Simulation summary

According to r2SCAN+rVV10, cubic (NH$_4$)$_2$PdBr$_6$ [Fm-3m] has a nearest-neighbour bond length d(N–H) of 1.03 Å and a nearest-neighbour bond length d(Pd–Br) of 2.48 Å. At the r2SCAN+rVV10 level, C8H19N3O2SSn2 [P-1] shows a nearest-neighbour bond length d(H–C) of 1.08 Å, a nearest-neighbour bond length d(N–C) of 1.31 Å, a nearest-neighbour bond length d(C–O) of 1.41 Å, a nearest-neighbour bond length d(C–S) of 1.69 Å and a nearest-neighbour bond length d(Sn–O) of 2.03 Å.